HSE06 predicts that the Pt interstitial in zinc-blende indium arsenide in F-43m (with the pure elements as reservoirs) (remark: a lower state may be missing; a hybrid suits this metal reservoir poorly; not checked against measurements) has a formation energy with Fermi level in mid gap of 1.16 eV, a most stable charge with Fermi level in mid gap of 1 e, a formation energy with Fermi level at valence band top (charge +1) of 0.95 eV and a formation energy with Fermi level at valence band top (charge 0) of 1.21 eV. HSE06 predicts that a Ti substitutional in diamond cubic silicon (with the pure elements as reservoirs) (remark: a hybrid suits this metal reservoir poorly; not checked against measurements) has a formation energy with Fermi level in mid gap of 2.14 eV, a most stable charge with Fermi level in mid gap of 0.00 e and a formation energy with Fermi level at valence band top (charge 0) of 2.14 eV. HSE06 gives interstitial H in α-TeO2 in P41212 (with the pure elements as reservoirs) (remark: not checked against measurements) a formation energy with Fermi level in mid gap of -0.21 eV, a most stable charge with Fermi level in mid gap of 1 e, a formation energy with Fermi level at valence band top (charge +1) of -2.32 eV and a formation energy with Fermi level at valence band top (charge -1) of 3.58 eV. r2SCAN with HSE06 band edges predicts that Si-site Mn in β-silicon nitride (with the pure elements as reservoirs) (remark: not checked against measurements) has a formation energy with Fermi level in mid gap of 2.94 eV and a most stable charge with Fermi level in mid gap of -1 e. r2SCAN+rVV10 with HSE06 band edges gives the Cl interstitial in greenockite (cadmium sulfide) (with the pure elements as reservoirs) (remark: a lower state may be missing; not checked against measurements) a formation energy with Fermi level in mid gap of 0.68 eV and a most stable charge with Fermi level in mid gap of -1 e. HSE06 gives Ti-site Sb in anatase titanium dioxide in I41/amd (with the pure elements as reservoirs) (remark: a hybrid suits this metal reservoir poorly; not checked against measurements) a formation energy with Fermi level in mid gap of 4.58 eV, a most stable charge with Fermi level in mid gap of 1 e and a formation energy with Fermi level at valence band top (charge +1) of 2.74 eV. rev-vdW-DF2 with HSE06 band edges predicts that Sn-site Na in tetragonal tin monoxide (with the pure elements as reservoirs) (remark: an unsure finite-size correction; not checked against measurements) has a formation energy with Fermi level in mid gap of -0.80 eV and a most stable charge with Fermi level in mid gap of -1 e. r2SCAN+rVV10 with HSE06 band edges predicts that Nb on Hf's site in 1T-HfS2 in P-3m1 (with the pure elements as reservoirs) (remark: not checked against measurements) has a formation energy with Fermi level in mid gap of 2.23 eV and a most stable charge with Fermi level in mid gap of 1 e. rev-vdW-DF2 with HSE06 band edges predicts that Zr-site Cd in ferroelectric orthorhombic zirconia (with the pure elements as reservoirs) (remark: not checked against measurements) has a formation energy with Fermi level in mid gap of 7.37 eV and a most stable charge with Fermi level in mid gap of -2 e. r2SCAN with HSE06 band edges predicts that B-site Ru in zinc-blende boron phosphide (with the pure elements as reservoirs) (remark: not checked against measurements) has a formation energy with Fermi level in mid gap of 2.82 eV and a most stable charge with Fermi level in mid gap of 1 e. rev-vdW-DF2 with HSE06 band edges predicts that the Al interstitial in A-lanthanum oxide (with the pure elements as reservoirs) (remark: a lower state may be missing; not checked against measurements) has a formation energy with Fermi level in mid gap of 0.14 eV and a most stable charge with Fermi level in mid gap of 3 e. HSE06 gives O-site Si in cubic perovskite strontium titanate (with the pure elements as reservoirs) (remark: the perfect host is probably unstable at 0 K; an unsure finite-size correction; not checked against measurements) a formation energy with Fermi level in mid gap of 0.11 eV, a most stable charge with Fermi level in mid gap of 6 e and a formation energy with Fermi level at valence band top (charge +6) of -9.88 eV. HSE06 gives Ga-site Cu in zinc-blende gallium phosphide (with the pure elements as reservoirs) (remark: not checked against measurements) a formation energy with Fermi level in mid gap of 1.57 eV, a most stable charge with Fermi level in mid gap of -2 e, a formation energy with Fermi level at valence band top (charge 0) of 2.60 eV, a formation energy with Fermi level at valence band top (charge -1) of 2.94 eV and a formation energy with Fermi level at valence band top (charge -2) of 3.83 eV. r2SCAN+rVV10 with HSE06 band edges gives the Cu interstitial in rhombohedral molybdenum disulfide (with the pure elements as reservoirs) (remark: a lower state may be missing; not checked against measurements) a formation energy with Fermi level in mid gap of 0.91 eV and a most stable charge with Fermi level in mid gap of 1 e. r2SCAN with HSE06 band edges predicts that Ti on C's site in 3C-SiC in F-43m (with the pure elements as reservoirs) (remark: not checked against measurements) has a formation energy with Fermi level in mid gap of 5.85 eV and a most stable charge with Fermi level in mid gap of 2 e. HSE06 gives As on O's site in monoclinic HfO2 in P21/c (on the 4e site with 3 Hf + 1 O neighbours at a mean 2.19 Å, with the pure elements as reservoirs) (remark: not checked against measurements) a formation energy with Fermi level in mid gap of 8.48 eV, a most stable charge with Fermi level in mid gap of 1 e, a formation energy with Fermi level at valence band top (charge +3) of 0.28 eV, a formation energy with Fermi level at valence band top (charge +2) of 2.95 eV, a formation energy with Fermi level at valence band top (charge +1) of 5.64 eV and a formation energy with Fermi level at valence band top (charge -1) of 12.71 eV.